Formula & Space group & Case & Functional & Remark & Result \\
\hline
rhombohedral perovskite lanthanum aluminum oxide & - & Sb on the Al site, ground-state configuration in each charge state & DFT-r2SCAN & rough, as the host's stress is far from linear; not checked against measurements & defect relaxation volume for q = 0 23.5 Å³; dE_f/dε for biaxial strain in the (001) plane, tension positive, q = 0 -658 meV/%; dE_f/dε (uniaxial stress ∥ [100], tensile ε > 0, q = 0) -148 meV/% \\
ZrSi$_{2}$ (zirconium disilicide) & Cmcm & one F atom captured by the Zr monovacancy & r2SCAN+rVV10 on rescaled r2SCAN geometries & not checked against measurements & log10 of the vacancy concentration per host atom required to trap 50% of the F at 100 °C -18.5; log10 of the vacancy concentration per host atom required to trap 50% of the F at 400 °C -10.6; log10 of the vacancy concentration per host atom required to trap 50% of the F at 800 °C -6.9 \\
atom of hydrogen bound to the Si-terminated (112) face of tetragonal WSi$_{2}$ already covered with 9.6 extra silicon atoms per square nanometer & - & supercell area of 1.24 nm² & optB88-vdW//rev-vdW-DF2 & the same calculation in rev-vdW-DF2 missed its lab check on clean surfaces; the surface itself rearranges & formation energy with H$_{2}$(g) as the reference state -0.36 eV; change in E$_{ads}$ with respect to the pristine surface (positive = less strongly bound) 0.22 eV \\
adsorbate-free W(110) & - & Mo atom (bonded to 8 C, and to 4 W of the surface) of intact adsorbed Mo(C6H6)2, adsorption density 0.88 nm⁻² & r2SCAN+rVV10 & partly dissociated, with a bond stretched by over 18% & Mo-C bond length (min) 2.26 Å; distance from Mo to its farthest bonded C neighbor 2.42 Å; d$_{min}$(Mo_ads–W_surf) 2.63 Å; d$_{max}$(Mo–W_surf) 3.00 Å; Δz above the uppermost heavy atom of the adsorbate-free surface 2.2 Å \\